{"compound": "tetragonal ordered Mg0.5Cd0.5GeAs2", "space_group": "I-4", "system": "germanium antisite on the magnesium site (Ge(Mg))", "method": "r2SCAN+rVV10 with HSE06 band edges", "(+2/+1) charge transition level above the VBM [eV]": 0.64, "(+2/+1) charge transition level below the CBM [eV]": 0.47, "(+1/0) charge transition level above the VBM [eV]": 0.80, "(+1/0) charge transition level below the CBM [eV]": 0.31}
{"compound": "zinc silicate phase III", "system": "europium on the zinc site (Eu(Zn))", "method": "HSE06", "(+1/0) charge transition level above the VBM [eV]": 3.21, "(+1/0) charge transition level below the CBM [eV]": 1.49}
{"compound": "cubic ordered Mg0.25Hg0.75S", "space_group": "P-43m", "system": "lithium on the mercury site (Li(Hg))", "method": "r2SCAN+rVV10 with HSE06 band edges", "(+1/-1) charge transition level above the VBM [eV]": 0.29, "(+1/-1) charge transition level below the CBM [eV]": 1.07}
{"compound": "monoclinic La3ONS2", "space_group": "C2/m", "system": "nitrogen vacancy (V(N))", "method": "DD-RSH-CAM", "remark": "further charges may be stable", "(+3/+2) charge transition level above the VBM [eV]": 1.65, "(+3/+2) charge transition level below the CBM [eV]": 1.77, "(+2/+1) charge transition level above the VBM [eV]": 2.62, "(+2/+1) charge transition level below the CBM [eV]": 0.80}
{"compound": "orthorhombic Al5As3S3", "space_group": "Pmm2", "system": "manganese on the aluminum site (Mn(Al)), site 2h at 0.5 0.18 0.5", "method": "HSE06", "(0/-1) charge transition level above the VBM [eV]": 0.59, "(0/-1) charge transition level below the CBM [eV]": 1.72}
{"compound": "α-quartz silica", "space_group": "P3_221", "system": "nitrogen on the oxygen site complexed with a hydrogen interstitial (N(O)–H(i))", "method": "r2SCAN", "remark": "N_O–H_i(-2) is lower with its parts further apart", "(0/-2) charge transition level above the VBM [eV]": 6.50}
{"compound": "tetragonal ZnGa2Se4 (zinc gallium selenide)", "space_group": "P-42m", "system": "gallium vacancy (V(Ga))", "method": "HSE06", "remark": "further charges may be stable", "(+1/-1) charge transition level above the VBM [eV]": 1.18, "(+1/-1) charge transition level below the CBM [eV]": 1.00, "(-1/-2) charge transition level above the VBM [eV]": 1.82, "(-1/-2) charge transition level below the CBM [eV]": 0.35, "(-2/-3) charge transition level above the VBM [eV]": 1.89, "(-2/-3) charge transition level below the CBM [eV]": 0.28}
{"compound": "orthorhombic NaKS", "space_group": "Pnma", "system": "barium on the potassium site (Ba(K))", "method": "r2SCAN with HSE06 band edges", "remark": "further charges may be stable", "(+1/0) charge transition level above the VBM [eV]": 3.54, "(+1/0) charge transition level below the CBM [eV]": 0.07}